Computed values

GaSiTe [R-3m, no. 166] | HSE06 | calculated smallest valence-to-conduction band separation at the same k-point: 1.62 eV | bandgap calculated with spin–orbit coupling (SOC): 1.08 eV
Tl2Pb2Te3 [R-3m, no. 166] | r2SCAN+rVV10 | mean atomic volume: 34.4 Å³ per atom
Ca3V2O8 [I4_122, no. 98], (1 1 2) face | r²SCAN | E_surf: 1.16 J/m2
Cs5Ba4Nb4O16 [P-1], (001) surface | r2SCAN+rVV10 | work function: 1.87 eV
LuMnN [P4/nmm] | r²SCAN | E_form: -1.30 eV per atom
ZrSi2-type HfGe2, (1 3 1) face | r²SCAN | work function: 4.40 eV
Co2Al2Te5 [P6_3/mmc, no. 194] | r2SCAN+rVV10 | calculated energy gap: 0.00 eV
In2VO5 [Pna2_1, no. 33] | r2SCAN+U | crystallographic density D_x: 6.39 g/cc | energy above the convex hull of competing phases: 0 meV atom⁻¹; vs measured: In2VO5 (Pnma): density = 6.52 g/cm³ (single crystal, measured density)